Computed values

PBEsol0 run on M-carbon (C) (C2/m), neutral C vacancy (site 3 of 4), 32-atom cell (remark: doubtful) finished: calculated largest gap near E_F = 1.778 eV, calculated energy of the lowest unoccupied state relative to the highest occupied state = 1.778 eV; vs experiment: undoped C (phase not stated): band gap 5.47 eV (indirect)
DFT (PBEsol) run on L12 Fe3Pt (Pm-3m), Ge substituting for Fe, 1 in 24 finished: D(E) averaged from about 0.4 eV below to about 0.4 eV above E_F = 1.174 states/eV per atom, spin polarization near the Fermi level = -25.18 %, net magnetic moment of the simulation cell (spin only) = 60.41 Bohr magnetons, maximum local spin moment = 2.579 Bohr magnetons
hybrid DFT (HSE06) run on Mo2V (010) surface (Cmcm, orthorhombic), 13.0 Å thick finished: D(E) averaged from about 0.2 eV below to about 0.2 eV above E_F = 0.545 states/eV per atom
MS-B86bl run on PtMnGe (P-6m2, hexagonal) finished: D(E) averaged from about 0.2 eV below to about 0.2 eV above E_F = 0.415 states/eV per atom, Fermi velocity averaged over the Fermi surface = 5.446 10⁵ m/s, spin polarization near the Fermi level = -34.83 %, maximum local spin moment = 3.775 Bohr magnetons